First-principles data

Q: What does rev-vdW-DF2 give for the reaction Ir(hfac)(CO)* → Ir(hfac)* + CO* on Ir(111) (hfac: hexafluoroacetylacetonate)?
A: The transition-state Ir–C bond length for the bond being broken is 2.72 Å, the ν‡ (magnitude of the imaginary frequency, fixed slab) is 50 cm⁻¹, the Bader charge on the adsorbate in the transition state (net) is -0.16 e and the ΔE<sub>ZPE</sub>‡ for the forward reaction is 0.02 eV.

Q: What does rev-vdW-DF2 give for the reaction Ir(cyclo[C(CHCH3)CHCHCHCH])* → Ir* + cyclo[C(CHCH3)CHCHCHCH]* on Si-terminated IrSi(011) (axes b < a < c) (remark: the saddle is mainly another motion than the bond's breaking)?
A: The transition-state Ir–C bond length for the bond being broken is 3.49 Å, the ν‡ (magnitude of the imaginary frequency, fixed slab) is 106 cm⁻¹, the Bader charge on the adsorbate in the transition state (net) is -1.81 e and the ΔE<sub>ZPE</sub>‡ for the forward reaction is -0.04 eV.